DFT results

Compound & Symmetry & Method & Remark & Energy of mixing from Sr3PtIn3Sn2 and Sr3PtAl3Sn2 in the P-62m structure [meV/atom] \\
\hline
Sr3PtAl2InSn2 & Amm2 & LDA & doubtful: it includes the strain energy of another functional's geometry & -1.573 \\